- PtTi<sub>3</sub> (Pm-3n): PBEsol electronic density of states near the Fermi level (within about 0.4 eV) 1.206 states/eV per atom
- NiPt<sub>2</sub>PdSiGe (P3m1), 3:3 superlattice: r2SCAN electronic density of states near the Fermi level (within about 0.4 eV) 0.310 states/eV per atom
- ordered Cd<sub>0.5</sub>Hg<sub>0.5</sub>Se (P4/mmm), 1:1 superlattice: PBEsol electronic density of states near the Fermi level (within about 0.4 eV) 0.329 states/eV per atom
- Ni<sub>2</sub>MnNb (I4/mmm): PBEsol electronic density of states near the Fermi level (within about 0.4 eV) 0.817 states/eV per atom, spin polarization near E<sub>F</sub> -16.66 %, largest local magnetic moment (spin contribution) 2.069 μ_B
- InCoMn<sub>2</sub> (F-43m): MS2 (remark: not the ground state) electronic density of states near the Fermi level (within about 0.4 eV) 0.628 states/eV per atom, spin polarization near E<sub>F</sub> -17.28 %, largest local magnetic moment (spin contribution) 3.453 μ_B
- AuAg<sub>2</sub>Pt<sub>2</sub>Ba (Cccm): SOGGA11 electronic density of states near the Fermi level (within about 0.4 eV) 0.356 states/eV per atom
- CdRu<sub>2</sub>Y<sub>3</sub> (P4/mmm): WC (remark: doubtful: the average over energy may be far from the value at the Fermi level itself, and can even change the other way) electronic density of states near the Fermi level (within about 0.4 eV) 0.618 states/eV per atom
- Au<sub>3</sub>RhTiHf (P4mm), 1:1 superlattice: rMS-RPBEl electronic density of states near the Fermi level (within about 0.4 eV) 0.546 states/eV per atom
- CuNi<sub>3</sub>Ca<sub>2</sub>Si<sub>2</sub> (P3m1): r2SCAN electronic density of states near the Fermi level (within about 0.4 eV) 0.472 states/eV per atom
- ordered IrCoSi<sub>0.5</sub>Ge<sub>0.5</sub> (P4mm), 1:1 superlattice: v2-sregTM (remark: doubtful: the cells may be in different spin or electronic states, so their differences needn't come from the stated change) electronic density of states near the Fermi level (within about 0.4 eV) 0.861 states/eV per atom
- Pt4CoNi (P4/mmm), 1 + 1 superlattice: HSE06 electronic density of states near the Fermi level (within about 0.4 eV) 0.358 states/eV per atom, spin polarization near E<sub>F</sub> -15.44 %, largest local magnetic moment (spin contribution) 2.364 μ_B
- Ni<sub>2</sub>Cu<sub>2</sub>RhTi (Imm2), 1:1 superlattice: PBEsol (remark: doubtful: the average over energy may be far from the value at the Fermi level itself, and can even change the other way) electronic density of states near the Fermi level (within about 0.4 eV) 0.932 states/eV per atom
- RhTa<sub>6</sub>Sb (P-4m2), 2:2 superlattice: PBEsol electronic density of states near the Fermi level (within about 0.4 eV) 0.755 states/eV per atom
- ZnAuCa (Pnma): MGGAC electronic density of states near the Fermi level (within about 0.4 eV) 0.506 states/eV per atom
- Cr3Si-type Nb<sub>3</sub>Sb: PBEsol+SOC electronic density of states near the Fermi level (within about 0.4 eV) 0.762 states/eV per atom
- MnNb<sub>5</sub> (Cmmm): PBEsol electronic density of states near the Fermi level (within about 0.4 eV) 1.029 states/eV per atom
- Nb4PdIn (Cmmm): PBEsol electronic density of states near the Fermi level (within about 0.4 eV) 0.738 states/eV per atom
- ordered RuSi<sub>0.5</sub>Ge<sub>0.5</sub> (P-3m1), 3:3 superlattice: rSCAN electronic density of states near the Fermi level (within about 0.4 eV) 0.214 states/eV per atom
- ordered Nb<sub>2</sub>Co<sub>2</sub>In<sub>0.5</sub>Ga<sub>0.5</sub> (Pmc2<sub>1</sub>), 2:2 superlattice: PBEsol electronic density of states near the Fermi level (within about 0.4 eV) 0.660 states/eV per atom
- Rh<sub>3</sub>Zn<sub>3</sub>Ti<sub>2</sub> (R-3m), 2:2 superlattice: PBEsol electronic density of states near the Fermi level (within about 0.4 eV) 0.600 states/eV per atom
- YGa2Sb (P4/mmm): r2SCAN electronic density of states near the Fermi level (within about 0.4 eV) 0.353 states/eV per atom
- ordered IrRh<sub>2</sub>Al<sub>1.5</sub>Ga<sub>1.5</sub> (Pmmm), 1:1 superlattice: r2SCAN electronic density of states near the Fermi level (within about 0.4 eV) 0.337 states/eV per atom
- FeZr<sub>3</sub>Hf<sub>3</sub>Se<sub>2</sub> (P-62m), 1:1 superlattice: r2SCAN electronic density of states near the Fermi level (within about 0.4 eV) 0.712 states/eV per atom
- Ga<sub>2</sub>Co<sub>2</sub>Sc (I4/mmm): PBEsol electronic density of states near the Fermi level (within about 0.4 eV) 0.919 states/eV per atom